| crystal | symmetry | system | method | result |
|---|---|---|---|---|
| Cd4Zn2SeS5 | P3m1 | - | GGA-PBE | m_e* 0.12 mₑ |
| tin iodide SnI2 | - | ultrathin sheet | GGA-PBE | theoretical direct band gap 2.430 eV |
| 1T-HfS2 | - | (0001) biaxial strain, ε = +3% | GGA-PBE | direction-averaged hole mass m_h (harmonic mean) 0.678 mₑ |
| vanadium chromium oxide VCr2O6 | P-421m | - | GGA-PBEsol | cell volume per atom 9.5 A^3/atom |
| Ga5AlN6 | R3 | -0.5% uniaxial strain along [0001] | HSE06@PBE | theoretical energy band gap 3.58 eV |
| D03 TaW3 | - | - | GGA-PBE | density of states within about 0.2 eV of the Fermi energy 0.396 states/eV per atom; mean Fermi speed 7.556 10⁵ m/s |
| intermetallic NiCu5 | C2/m | (001) biaxial strain, ε = -2.25% | GGA-PBEsol | distance from nickel to the furthest atom in its first coordination sphere 2.526 angstrom; ε_zz (z normal to the (001) plane) 1.614 % |
| intermetallic RuCu3 | Cmmm | - | PET-OMat-S (machine-learned potential) | VRH shear modulus G 68.07 GPa; Hill-averaged Young's modulus 180.7 GPa; Hill-averaged Poisson ratio 0.327; polycrystalline longitudinal sound velocity 5.224 km s⁻¹; transverse acoustic velocity v_T in polycrystalline form 2.646 km s⁻¹; Debye temperature Θ_D from the average sound velocity 381.0 K |